Computed values

With r²SCAN+rVV10, we obtain for a Pca2_1 ZrO₂ (011) slab in vacuum (8 cation layers) (polar axis c, with 1 × (O²⁻ added on the positive face and O²⁻ taken off on the negative face) per 38 Å² cell) (remark: not checked against measurements; it may have no barrier to the lower form; only metastable; the k-mesh can miss a band edge) an ionisation energy (polarization's positive face) of 6.94 eV, an ionisation energy (polarization's negative face) of 5.51 eV, an electron affinity (polarization's positive face) of 3.29 eV, an electron affinity (polarization's negative face) of 1.85 eV and a calculated band gap (counting any surface states) of 3.6 eV.
With r²SCAN+rVV10, we obtain for a Pca2_1 Hf₀.₅Zr₀.₅O₂ (010) slab in vacuum (6 cation layers) (+1.5% in-plane biaxial strain, no adsorbates, polar axis along [001], Hf and Zr on alternating planes) (remark: not checked against measurements; it may have no barrier to the lower form; only metastable; the k-mesh can miss a band edge) an ionisation energy (mean of both faces) of 7.40 eV, an electron affinity (mean of both faces) of 3.32 eV and a calculated band gap (counting any surface states) of 4.1 eV.
Calculations on a free-standing (110) film of 8 cation layers cut from monoclinic (P21/c) HfO2 (with 3 × (O replaced by NH) on each face per 38 Å² cell) with one-shot HSE06 on r²SCAN+rVV10 orbitals and geometries (remark: not checked against measurements; sensitive to the arrangement of H; the k-mesh can miss a band edge) yield an ionisation energy (mean of both faces) of 5.29 eV, an electron affinity (mean of both faces) of 1.09 eV and a calculated band gap (counting any surface states) of 4.2 eV.
With HSE06 on r²SCAN+rVV10 geometries, we obtain for a substrate-free ultrathin film of anatase-type TiO₂ (parent space group I41/amd, (110) orientation, 8 cation layers) (unpassivated) (remark: this method missed its lab check; the k-mesh can miss a band edge) an ionisation energy (from the bulk band edge, mean of both faces) of 7.92 eV.